Computed values

Task: estimate the optB88-vdW//rev-vdW-DF2 result for the reaction MoH2Cp2(g) + 2 SiH3N(CH3)2(g) → MoSi2(s) + 2 CpH(g) + 2 CH3NCH2(g) + 4 H2(g) (remark: this method missed its lab check, putting depositions too far uphill).
Answer: ΔE_elec of reaction 1.73 eV, reaction free energy at 200 °C with each gas at 1 bar -1.75 eV, reaction free energy at 300 °C with each gas at 1 bar -2.39 eV and reaction free energy at 400 °C with each gas at 1 bar -3.04 eV

Q: What does r2SCAN on HSE06 geometries give for the W_Hf-Al_Hf associate in ordered Hf₀.₅Zr₀.₅O₂ in Pc (polar orthorhombic phase, Hf and Zr in alternate (001) planes, charge -2, spin 3/2, about C1 symmetry, nucleus: O with 1 Zr at 2.11 Å, 1 W at 2.13 Å and 1 Hf at 2.14 Å, 2.13 Å from the atom with the most spin) (remark: in a test radical the isotropic part was over 25% off the all-electron value)?
A: The Fermi contact hyperfine coupling a_iso of ¹⁷O is -2.04 MHz and the ¹⁷O dipolar hyperfine coupling T (A∥ = a_iso + 2T) is 1.45 MHz.

Q: What does harmonic transition-state theory on RPBE//rev-vdW-DF2 give for the reaction AlCl3* → AlCl2* + Cl* on Al-terminated RuAl(100) precovered with 13.0 F per nm² (1.07 nm² cell) (remark: the surface itself rearranges; the layer rearranges into a higher form than its reference, and a lower one may exist; the barrier may be too high, as the path starts above the reactants' lowest state; the saddle has no imaginary mode on a rigid slab; may be too fast, as any rise to the separated fragments isn't counted)?
A: The decadic logarithm of the forward rate coefficient in s⁻¹ at 200 °C is 5.2, the decadic logarithm of the forward rate coefficient in s⁻¹ at 300 °C is 6.4 and the decadic logarithm of the forward rate coefficient in s⁻¹ at 400 °C is 7.2.

Q: What does ωB97X-D3(BJ) give for the protonolysis reaction RuF₅(g) + H₂O₂(g) → Ru(OOH)F₄(g) + HF(g)?
A: The ΔS_rxn at 298 K and 1 bar is -7.7 J/(mol K) and the reaction zero-point energy change ΔE_ZPE is -6.6 kJ/mol.

Q: What does optB88-vdW//rev-vdW-DF2 give for cyclic CCCH₂CH₂CHCHCH₂CH₂ adsorbed on the Ir(100) surface (remark: the same calculation in rev-vdW-DF2 missed its lab check)?
A: The ΔEf [CH₄(g)/H₂(g) reference] is 5.79 eV.

Task: estimate the r2SCAN with half a core hole result for an O atom (neighbours Ga at 1.80 Å (which has 4 O), In at 2.08 Å (5 O), In at 2.11 Å (6 O)) in a-In–Ga–Zn–O with cation ratio In:Ga:Zn = 4:1:1 (melt-quench model no. 5, without defects, 1 eV smearing, energy calibration from the experimental ZnO peak position) (remark: such values missed their lab check; a learned potential made the glass).
Answer: oxygen K-edge XAS onset (0.25 Mb cross-section threshold) 532.14 eV, spectral centroid Ec of the oxygen K-edge absorption in the range 528 to 548 eV 538.71 eV, O K-edge XAS peak position (1st of 2 peaks) 534.8 eV and O K-edge XAS peak position (peak 2 of 2) 539.0 eV

Q: What does RPBE//rev-vdW-DF2 give for the reaction RuCp2* + O* → Ru(cyclo[CCHCHCHCH])(Cp)* + OH* on Ru(10-15) precovered with 8.9 O per nm² (1.69 nm² cell) (remark: the layer rearranges into a higher form than its reference, and a lower one may exist; an adsorbate's ring lies on the surface, and has nearly left its metal; the layer rearranges into a lower form than its reference; the layer has a lower arrangement that the search missed; the barrier may be far too high, as the path may not begin at the reactant's lowest pose; the search may have missed a lower arrangement of the layer)?
A: The reaction barrier referenced to the separately adsorbed reactants is 1.03 eV.

Task: estimate the rev-vdW-DF2 result for the reaction Ti(N(CH3)2)2Cl2* + Si* → Ti(N(CH3)2)2Cl* + SiCl* on Si-terminated C49-TiSi2(021) (axes a < c < b) (remark: this method missed its lab check).
Answer: reaction barrier referenced to the separately adsorbed reactants 0.52 eV

Task: estimate the PBE0-D3(BJ)//ωB97X-D3(BJ) result for the gas-phase dissociative ionization e⁻ + Ru(vtms)(CO)3 → Ru(vtms)(CO)2 + CO⁺ + 2 e⁻ (vtms: vinyltrimethylsilane) (remark: not checked against measurements).
Answer: minimum energy thermochemically required for the reaction at 0 K 15.48 eV

Task: estimate the DD-PBE0 on HSE06 geometries result for the Hf_Al-F_O associate in alpha-Al₂O₃ (charge -1, spin 1/2, about C1 symmetry, nucleus: Al with 5 O at 1.81 to 2.05 Å, 2.68 Å from the atom with the most spin).
Answer: aluminum-27 nuclear quadrupole coupling eQV_zz/h -9.97 MHz and atomic spin population (Voronoi partitioning) 0.123 electrons

Q: What does HISS give for the B_Ga-As_N associate in wurtzite GaN (total magnetic moment 1 μB for q = +1 and 0 μB for q = 0) (remark: such barriers missed their lab check, and real ones can be far lower)?
A: The ΔEb for electron capture, q = +1 (classical, from potential energy curves along the configuration coordinate) is 1.62 eV, the activation barrier for capture of an electron at charge +1, Marcus model is 1.75 eV and the Marcus barrier for hole capture in charge state 0 is 0.00 eV.

Q: What does DFT-r2SCAN give for an O atom (bonded to 3 In; 2.84 Å from the defect) at interstitial H (charge -1; as H on metal; nearest metals In at 1.8 Å, In at 2.0 Å, In at 3.1 Å, In at 3.2 Å and In at 3.2 Å) in In₂O₃ with an amorphous structure (remark: such values missed their lab check; a learned potential made the glass; usually not the lowest form at this charge)?
A: The ¹⁷O C_Q is 5.64 MHz and the EFG asymmetry parameter η is 0.50.

Q: What does PBEsol on r2SCAN+rVV10 geometries give for a wurtzite-phase AlN (0001) layer between two grounded Ru (0001) contacts (8 cation planes thick, hcp Ru strained to fit the film, abrupt single-domain model, with 1/3 N added for each outermost cation at its top interface, at the bottom electrode) (remark: the same calculation in r2SCAN+rVV10 missed its lab check; includes any change in the interface's bonding)?
A: The change in the interfacial barrier EC − EF on ferroelectric switching (P away from minus toward the electrode) is -0.13 eV.

Task: estimate the r2SCAN+rVV10 result for a bilayer of GaSe-type GaInTe2 (Te-Ga-In-Te from the bottom) in AbbA CaaC stacking (sites labeled bottom to top, uppercase for anions and lowercase for cations) (remark: not checked against measurements).
Answer: highest valence-band energy minus the top-side vacuum energy, at 0.12 of the way from the Γ point to the K point -5.338 eV, layer 1 character of the valence-band maximum (bottom layer = 1) 43 %, layer 2 character of the valence-band maximum (bottom layer = 1) 57 %, CBM at M vs. vacuum (top surface) -4.159 eV, fraction of the CBM state localized on layer 1 from the bottom 53 % and fraction of the CBM state localized on layer 2 from the bottom 47 %

Task: estimate the r2SCAN+rVV10 result for the reaction AsH3(g) + H* → AsH2* + H2(g) (exchange with a surface group; the two bonds swap partners) at a surface Sn atom next to Ge on H-covered Ge(001)-2×1 (2.56 nm² supercell) (remark: not checked against measurements).
Answer: binding energy before reaction (negative if bound) -0.20 eV, overall reaction energy, from separated reactants to separated products -0.67 eV, reaction energy from separated reactants to adsorbed products, before desorption -0.71 eV and desorption energy of the gaseous product 0.04 eV

Task: estimate the PBEsol on HSE06 geometries result for the Nᵢ-Zr_Hf associate in baddeleyite-type HfO₂ (charge +2, spin 1/2, about C1 symmetry, nucleus: Zr with 7 O at 2.07 to 2.29 Å and 1 N at 2.40 Å, part of the defect, 2.4 Å from the atom with the most spin).
Answer: e²qQ/h (⁹¹Zr) -17.0 MHz and atomic spin population (Voronoi partitioning) -0.006 electrons

Task: estimate the ωB97M-V//r2SCAN+rVV10 result for the ligand transfer F* + AlCl(CH3)2 → Cl* + AlF(CH3)2, which hands Cl to a top Zn atom (originally bonded to 5 F; already with 1 Cl in place of as many F) on ZnF₂(110) slab (1.65 nm² supercell) (remark: not checked against measurements; other bonds change too; the product has a lower form).
Answer: net reaction energy including product desorption, relative to the separated reactants 0.42 eV and product desorption energy 2.19 eV

Task: estimate the DFT-r2SCAN result for the point defect Y_Nb in Nb in Im3̄m (remark: the same calculation in PBEsol missed its lab check).
Answer: one third of the trace of the isotropic elastic dipole tensor, Tr(P)/3 (positive if the defect expands the lattice) 10.8 eV

Task: estimate the BEEF-vdW on rev-vdW-DF2 geometries result for an ordered monolayer of the phosphonic acid C12H24F3O3P (R-PO(OH)2 → RPO3H* + ½ H2, R = 12,12,12-trifluorododecyl) on clean Ta(110) (3.26 × 10¹⁴ molecules/cm², 1 per cell) (remark: this kind of calculation missed its lab check; such changes were mostly too negative).
Answer: coating-induced work function change -1.79 eV

Task: estimate the r2SCAN+rVV10 on r2SCAN geometries result for an interstitial Nb atom in amorphous hydrogenated silicon nitride, a-SiN:H, containing 20 at.% H (charge state q = +2, electron chemical potential at midgap, average over the cells' most stable sites) (remark: not checked against measurements; the glass is a bond-switching model).
Answer: incorporation energy with respect to bulk Nb 2.33 eV and solution energy relative to an isolated Nb atom -4.44 eV

Q: What does ωB97M-V//r2SCAN+rVV10 give for the reaction Ga(HCOO)3* → Ga vacancy + Ga(HCOO)3(g) at a top Ga atom (originally bonded to 5 F) on amorphous GaF3 (1.39 nm² cell) (remark: not checked against measurements; one site of one small amorphous model)?
A: The ΔE_des of the etch product is 3.02 eV.

Q: What does r2SCAN with a full core hole give for an O atom (neighbours Ga at 1.89 Å (which has 4 O), Zn at 1.97 Å (4 O), In at 2.13 Å (5 O), In at 2.21 Å (5 O); 2.91 Å from the defect) at an O vacancy (charge +2; the missing O was bonded to 1 In, 1 Ga and 2 Zn; nearest metals Zn at 2.1 Å, In at 2.5 Å, Ga at 2.6 Å, Zn at 2.7 Å and Zn at 3.5 Å) in a-In–Ga–Zn–O with cation ratio In:Ga:Zn = 4:2:3 (broadened by 1 eV, energy scale aligned to the experimental peak of ZnO) (remark: not checked against measurements; a learned potential made the glass; includes a lasting rearrangement of the glass)?
A: The X-ray absorption cross section at the single peak of the oxygen K edge is 1.34 Mb.

Task: estimate the DFT-r2SCAN result for C diffusing interstitially in zincblende AlAs (path: the lowest for long-range travel, charge -2) (remark: a rival form or path lies close; not checked against measurements).
Answer: lowest eigenvalue of the saddle-point elastic dipole tensor relative to the orientation-averaged ground state (positive for lattice expansion) 0.9 eV, intermediate principal value of the saddle-point elastic dipole tensor relative to the orientation-averaged ground state (positive = expansive) 2.6 eV and largest principal value of the saddle-point elastic dipole tensor relative to the orientationally averaged ground-state dipole tensor (positive for lattice expansion) 4.6 eV

Task: estimate the PW6B95-D3(BJ)//ωB97X-D3(BJ) result for the gas-phase protolysis Co(EtCp)2 + HI → Co(EtCp)I + EtCpH (EtCpH: 1-ethylcyclopentadiene) (remark: the same calculation in ωB97M-V missed its lab check on activation energies).
Answer: enthalpy of TS 2 of 2 at 298 K relative to the separated reactants, doublet surface 40.7 kJ/mol

Q: What does TASK give for O_i near the o-HfO₂(100)/a-SiO₂ interface (0.1 Å into the orthorhombic HfO2 from interface 1, bonded to 4 Hf at charge +1, bonded to 3 Hf at charge -2) (remark: one site in one model; the defect moves or rebonds away from this site; its depth differs with its charge; the same calculation in HSE06 missed its lab check)?
A: The defect charge transition energy (0/-2) above the valence band edge of orthorhombic HfO₂ is 1.95 eV.

Q: What does DFT-PBEsol give for polar orthorhombic (Pca21) ZrO2 ((011) film at -3% biaxial strain, uniform polarization reversal with the polar and spacer layers swapping roles) (remark: not checked against measurements)?
A: The energy barrier to polarisation reversal, ΔEb is 26.5 meV per formula unit and the ferroelectric polarization Ps along c, half of the total reversal 2P_s is 59.6 μC cm⁻².

Task: estimate the LC-ωPBE-D3(BJ)/SMD//B3LYP-D4 result for the aqueous oxidation of the Si-C bond of Si(OH)F2-CH2SiH3 (a cluster model of SiC or SiCO) by peracetic acid (3 further explicit waters, etchant at 1 mol/L, multistep oxidation) (remark: this method missed its lab check).
Answer: ΔG of the reactant complex vs. separated reactants (25 °C) 20.7 kJ/mol, ΔG for forming the first intermediate, an adduct, from the separate reactants at 25 °C 55.9 kJ/mol, relative Gibbs energy of TS2 (Si-O formation and H transfer, 25 °C, separated reactants = 0) 79.4 kJ/mol, Gibbs free energy of the second intermediate (adduct) relative to the separated reactants at 25 °C 43.6 kJ/mol, Gibbs energy of the third transition state relative to the separated reactants (C-O forms, Si-C breaks and O-O breaks, 25 °C) 147.0 kJ/mol and ΔG of the product complex vs. separated reactants (25 °C) -294.3 kJ/mol

Q: What does transition-state theory with Eckart tunneling on PBE0-D3(BJ)//ωB97X-D3(BJ) give for the gas-phase silylation GeCl4 + Si2Cl6 → GeCl3SiCl3 + SiCl4 (remark: not checked against measurements)?
A: The log₁₀ of the second-order rate constant (cm³ molecule⁻¹ s⁻¹) in the infinite-pressure limit at 100 °C is -56.4, the log₁₀ of the second-order rate constant (cm³ molecule⁻¹ s⁻¹) in the infinite-pressure limit at 200 °C is -47.7, the log₁₀ of the second-order rate constant (cm³ molecule⁻¹ s⁻¹) in the infinite-pressure limit at 300 °C is -42.0 and the log₁₀ of the second-order rate constant (cm³ molecule⁻¹ s⁻¹) in the infinite-pressure limit at 400 °C is -37.9.

Task: estimate the ωB97M-V/SMD//B3LYP-D4 result for the intermediate in the aqueous oxidation of the Si-C bond of Si(OSiH3)2(OH)-CH3 (a cluster model of a low-k organosilicate) by H2O2 with F⁻ (3 further explicit waters, etchant at 1 mol/L, its parts already together, multistep oxidation; at this point: adduct).
Answer: Si-C WBO (bond to leaving group) 0.78, intrinsic atomic orbital partial charge on the central silicon atom 1.76 e and IAO charge on the leaving C -0.92 e

Q: What does DFT-HSE06 give for interstitial vanadium in BN in F4̄3m (lowest-energy structure on the migration pathway) (remark: a rival form or path lies close; not checked against measurements)?
A: The relaxation volume at charge +2, Fermi level at the top of the valence band is 18.7 Å3 and the relaxation volume at charge +2, Fermi level at the bottom of the conduction band is 19.7 Å3.

Q: What does DFT-r2SCAN give for the point defect Nbᵢ in HfC in Fm3̄m?
A: The partial charge on niobium from Bader analysis is 1.19 e, the magnetic moment on the Nb atom is 0 μ_B, the trace of the relaxation volume tensor is 28.3 Å3, the shortest Nb-C interatomic distance is 2.02 Å and the shortest Nb-Hf interatomic distance is 2.47 Å.

Q: What does DFT-HSE06 give for the Zr_Al-Si_Al associate in wurtzite AlN in P6₃mc (charge +1, spin 1/2, about C1 symmetry, nucleus: Al with 4 N at 1.87 to 1.92 Å, 2.99 Å from the atom with the most spin) (remark: the isotropic part lacks core polarization)?
A: The ²⁷Al Fermi contact coupling A_iso is 24.4 MHz and the ²⁷Al anisotropic hyperfine constant b (A∥ = a + 2b) is -0.35 MHz.